At the r²SCAN level, Cu$_3$PtY$_4$ (Pmm2, #25) shows a mass per unit volume of 7.07 g cm⁻³, an energy relative to the most stable decomposition products of 7 meV per atom and a total DOS at the Fermi energy of 0.69 per eV per atom.

According to rev-vdW-DF2, As$_3$Ga$_5$Te$_3$ (Cm, #8) has a magnetization M of 0.00 μB per atom.

At the r²SCAN level, GeInTe$_3$ (P-31m, #162) (remark: without LO-TO splitting) shows a maximum zone-center phonon frequency (no LO-TO splitting) of 282 1/cm.

According to r²SCAN, Cu$_3$O$_{12}$Ru$_4$Y (Im-3, #204) has a magnetization M of 0.20 μB per atom.

According to HSE06 without dispersion (on r²SCAN+rVV10's structures), AlGeTe (R-3m, #166) (scheme: MBD-FI, parts: layers) has a HSE06 exfoliation energy without dispersion correction of -0.6 meV/Å².

At the r²SCAN level, Ag$_3$Y (I4/mmm, #139) shows an enthalpy of formation of -0.21 eV per atom.

At the Boltzmann equation in r²SCAN level, K$_2$O$_4$TiZn (Pca2$_1$, #29) shows an average phonon broadening relative to mode frequency at 300 K from the BTE with the r2SCAN functional of 12.58 %.

According to GGA-PBEsol, GeO$_4$Ti (Cmmm, #65) (temperature: 300, grain: 20) has a PBEsol phonon thermal conductivity in the c direction at 300 K from the Boltzmann transport equation of 24.63 W/(m K).